DFT results

## AlWO4 (space group C2/m, monoclinic)
PBE results
density: 7.48 g/cc
energy relative to the most stable decomposition products: 13 meV per atom
cohesive energy (E_coh): 6.51 eV/atom
measured: density = 7.69 g/cm³ (single crystal)

## orthorhombic perovskite zinc metagermanate
r2SCAN results
E_f: -1.67 eV/atom